DFT results

Calculations on SiH<sub>3</sub>OH on Mo(110) with detailed balance with unit sticking on optB88-vdW//rev-vdW-DF2 (remark: the same calculation in rev-vdW-DF2 missed its lab check on binding energies; some starts fell apart, so it may be short-lived) yield a log10(k<sub>des</sub>/s⁻¹) at 200 °C of -8.4, a log10(k<sub>des</sub>/s⁻¹) at 300 °C of -4.0 and a log10(k<sub>des</sub>/s⁻¹) at 400 °C of -0.9.